First-principles data

HSE06+D3 gives C4H8N2O3 (P21) a shortest distance from O to its first shell of neighbours of 1.245 Å and a longest distance from O to its first shell of neighbours of 1.262 Å.
HSE predicts that Zr2AuGa3 (R-3m) ((11-20) in-plane biaxial strain of +2.4%, no out-of-plane cell relaxation) has a calculated band gap of 0.00 eV.
r²SCAN gives Pb5S2SeTe2 (I4mm) (at 6 GPa) a volume of 27.8 Å³ per atom.
HSE gives Pd4NiCuSn2 (Pmmm) ([010]–[001] shear strain: +4.5%) a calculated band gap of 0.00 eV.
DD-RSH-CAM gives Cu3NbSeTe3 (R3m) a calculated smallest direct gap of 2.199 eV.
PET-OMAD-S (machine-learned potential) gives LuPt7 (Fm-3m) a longitudinal speed of sound in a polycrystal of 3.823 km/s, a transverse speed of sound in a polycrystal of 1.753 km/s and an elastic Debye temperature of 235.1 K.
r2SCAN+D3(BJ) gives C26H26Br2N2Se3 (P-1) a mean electron mass of 1.66 electron masses.
In experiments on Nb2O5 (α), the electron mass is 4 m_e (oxygen-deficient, n-type, Seebeck effect). HISS gives N-Nb2O5 ((001) in-plane biaxial strain of +2%, no out-of-plane cell relaxation) a mean electron mass of 0.79 electron masses.
r2SCAN+rVV10 gives Mo2O2ICl7 (P1) (at a pressure of 0.5 GPa) a volume of 23.4 Å³ per atom.
rSCAN gives TiNb4N5 (C2/m) a density of states within about 0.2 eV of the Fermi level of 0.416 states/eV per atom.
SevenNet-0+D3(BJ) (machine-learned potential) gives SrLa2Te2F4 (I4/mmm) a bulk modulus of 61 GPa.
HSE06+D3 gives C7H3ClN2O2 (P-1) a calculated band gap of 3.88 eV.